First-principles data

V2Cu3Pd3 (space group C222)
functional: r2SCAN
remark: not the ground state; doubtful: the cell and its end members may not have kept one structure
enthalpy of mixing ΔH$_{mix}$ from the I4/mmm end members VPd$_3$ and VCu$_3$: -74.54 meV per atom